Simulation summary

crystal & symmetry & system & theory & remark & result \\
\hline
monoclinic ZrHfO$_4$ & Pc & $\mathrm{Al_{Zr}}$-$\mathrm{V_{O}}$ associate, ordered alloy, lowest-energy configuration for each charge state & DFT-r2SCAN & not checked against measurements & relaxation volume (charge state -1, electron reservoir at the VBM) -6.5 Å3; relaxation volume for q = -1, E$_F$ at the CBM -8.6 Å3; ∂E^f/∂ε$_{biax}$, (001) plane, tensile ε > 0, q = -1, E$_F$ = VBM 88 meV/%; strain derivative of the defect formation energy under uniaxial tension along [100], charge state -1, Fermi level at the VBM 31 meV/% \\
product-side complex on the gas-phase abstraction pathway from TiF$_4$ + H to TiF$_3$ + HF & - & doublet spin state & ωB97M-V//ωB97X-D3(BJ) & not checked against measurements & relative enthalpy at 298 K (vs. separated reactants) -75.2 kJ/mol \\
the reaction CH3CHCHCH2* → CH2CHCHCH2* + H* on Ru(0001) & - & - & harmonic transition-state theory on RPBE//rev-vdW-DF2 & - & 200 °C forward rate constant, log10(k/s⁻¹) 9.0; 300 °C forward rate constant, log10(k/s⁻¹) 9.6; 400 °C forward rate constant, log10(k/s⁻¹) 10.0; log10 of the backward rate constant in site⁻¹ s⁻¹ at 300 °C and unit coverages 7.2 \\
cubic Al$_2$Pt & Fm$\bar{3}$m & interstitial oxygen ($\mathrm{O_{i}}$) diffusion, rate-limiting transition state for 3D diffusion, O with 3 Al and 1 Pt neighbors & DFT-r2SCAN & - & energy ħω of the lower of the two O modes transverse to the diffusion path (frozen lattice) 39 meV; energy ħω of the higher of the two O modes transverse to the diffusion path (frozen lattice) 71 meV \\
hexagonal TaB$_2$ & P6/mmm & interstitial cobalt ($\mathrm{Co_{i}}$) diffusion & DFT-r2SCAN & - & μ(Co) in the lowest-energy state 0.0 μB; defect relaxation volume in the ground state 17.0 Å3; minimum Co-B distance in the ground state 1.90 angstrom \\
iridium cluster (n = 2) on a bare IrO$_2$(110) substrate & - & no chemical reaction with the support & r2SCAN+rVV10 & this method missed its lab check; the thin slab distorts & energy of the heaped or upright form less the flat-lying form 2.33 eV \\
amorphous In-Ga-Zn oxide (In:Ga:Zn = 1:1:4) & - & Zn atom (bonded to 4 O; 2.61 Å from the defect) at interstitial H (charge -1; as H on metal; nearest metals Ga at 1.6 Å, Zn at 2.6 Å, Zn at 2.9 Å, Zn at 3.0 Å and Zn at 3.0 Å) & DFT-r2SCAN & such values missed their lab check; a learned potential made the glass; usually not the lowest form at this charge & C_Q(⁶⁷Zn) -23.4 MHz; η (EFG) 0.33 \\
2×1-reconstructed clean Ge(001) & - & reaction AsH3(g) → AsH2* + H* (dissociative adsorption; AsH2 goes to the Ge atom and H to the Sn atom) at the two atoms of one dimer (bare Ge and bare Sn), lateral cell area of 2.56 nm² & transition-state theory on rev-vdW-DF2//r2SCAN+rVV10 & r2SCAN+rVV10 missed its lab check on barriers & base-10 logarithm of the per-site rate (s⁻¹, per free site) of barrier crossing from the gas at 1 Torr and 300 °C -0.2; base-10 logarithm of the per-site rate (s⁻¹, per free site) of barrier crossing from the gas at 1 Torr and 400 °C 0.1; base-10 logarithm of the per-site rate (s⁻¹, per free site) of barrier crossing from the gas at 1 Torr and 500 °C 0.4; log10 of the surface reaction rate constant in s⁻¹, starting from the adsorbed state, at 300 °C 5.1; log10 of the surface reaction rate constant in s⁻¹, starting from the adsorbed state, at 400 °C 6.2; log10 of the surface reaction rate constant in s⁻¹, starting from the adsorbed state, at 500 °C 7.0 \\
interstitial O atom in a TaN(001)/amorphous HfO$_2$/TaN(001) structure with 4.8 O/nm² added & - & interface 2, 1.9 Å from the electrode's surface plane, 8.0×10¹³ /cm² & LAK & one site in one model; includes a wider rearrangement of the stack; not checked against measurements & defect formation energy for electrons exchanged with the electrode Fermi level, with respect to O$_2$ molecules -2.89 eV \\
SiH$_2$N(CH$_3$)$_2$* decomposition to N(CH$_3$)$_2$* + SiH$_2$* on an Si-terminated PtSi(011) slab with axes labelled so that b < a < c & - & - & harmonic transition-state theory on rev-vdW-DF2 & this method missed its lab check on barriers & 200 °C forward rate constant, log10(k/s⁻¹) 8.1; 300 °C forward rate constant, log10(k/s⁻¹) 9.0; 400 °C forward rate constant, log10(k/s⁻¹) 9.7; log10 of the backward rate constant in site⁻¹ s⁻¹ at 300 °C and unit coverages 8.3 \\
SnO2 (P42/mnm) with Hf on 3.12% of the Sn sites (8.6×10²⁰ cm⁻³) & - & periodic array of neutral dopants, at the undoped r2SCAN lattice, no spin-orbit coupling & DFT-r2SCAN & the same calculation in HSE06 missed its lab check & calculated Δ(E$_C$ − E$_V$) on doping for the host-like band edges 0.117 eV \\
gaseous CoCp(C2H4)2 & - & name: (cyclopentadienyl)bis(ethylene)cobalt & r2SCAN-D4//ωB97X-D3(BJ) & not checked against measurements & vertical ionization energy 6.95 eV \\